Computed values

formula  symmetry  case  theory  remark  result  measured
HgP2  P-3m1  -  rVV10  -  density of states within about 0.4 eV of the Fermi energy 0.049 states/eV per atom  -
In5N3P2  Cm  Pb replacing In (site 3 of 5), 1/15 substitution  PET-MAD-S 1.6 (machine-learned potential)  -  ΔE_sub 1.32 eV  -
CuAg5Sn2Sb2  Pm  -  optB88-vdW  doubtful: it includes the strain energy of another functional's geometry  formation energy from the elements 0.18 eV per atom  -
La2Ir2Al3  C2/m  -  DFT (r2SCAN)  -  density of states within about 0.4 eV of the Fermi energy 0.571 states/eV per atom; Hill shear modulus 42.10 GPa; polycrystalline Young's modulus (Hill) 111.3 GPa; Poisson's ratio (Voigt–Reuss–Hill average) 0.322; longitudinal wave speed c_L in a polycrystal 4.363 km s⁻¹; S-wave velocity of the polycrystalline material 2.237 km s⁻¹  -
LaCu4P3  P4/mmm  neutral P-on-Cu antisite, 32-atom cell  DFT (PBEsol)  -  density of states within about 0.4 eV of the Fermi energy 0.298 states/eV per atom  -
SrAgIn2  R-3m  -  optPBE-vdW  -  elastic-constant Debye temperature T_D 177.8 K  -
Tl2HgSnTe4  I-42m  (100) surface, 16.8 Å film  optB88-vdW  -  electron affinity 4.67 eV  -
silicon diselenide (SiSe2)  P-4m2  free-standing 2D crystal, N = 3 layers  rVV10  -  cleaving energy 0.36 J/m²  -
MnNi4Ge  C2/m  (100) surface plane, slab thickness = 3.7 Å  DFT (PBEsol)  -  γ_surf 2.50 J/m²  -
CsLi2BiBr6  R-3  Ti replacing Bi, 1/4 substitution  DFT (PBEsol)  -  ΔE_sub -1.62 eV  -
CaSnO3  P21/c  -  r2SCAN-L  -  theoretical largest E_g near the Fermi energy 2.971 eV; theoretical ε(lowest unoccupied) − ε(highest occupied) 2.971 eV  CaSnO3 (orthorhombic perovskite): band gap 4.4 eV
potassium hexafluoronickelate(IV) (K2NiF6)  Fm-3m  (110) surface plane, slab thickness = 11.4 Å  DFT (r2SCAN)  -  electron affinity 6.34 eV  -